Computed values

1. substitutional Cl on the Co sublattice at the Σ5 (310)/[001] STGB in fluorite CoSi<sub>2</sub>, areal solute density 1/0.89 nm⁻²: r2SCAN (remark: not checked against measurements) E<sub>seg</sub>,min (from a substitutional site in bulk CoSi<sub>2</sub>, negative if bound) -0.60 eV